Calculated properties

With LAK on r2SCAN geometries, we obtain for a Zn atom (bonded to 4 O; 3.76 Å from the defect) at interstitial H (charge -1; as H on metal; nearest metals Zn at 1.6 Å, Ga at 2.4 Å, Ga at 2.6 Å, Zn at 3.3 Å and Zn at 3.4 Å) in amorphous InGaZnO₄ quenched at 270 K/ps (remark: such values missed their lab check; a learned potential made the glass; usually not the lowest form at this charge; includes a lasting rearrangement of the glass) a C_Q (e²qQ/h) of ⁶⁷Zn of -25.5 MHz.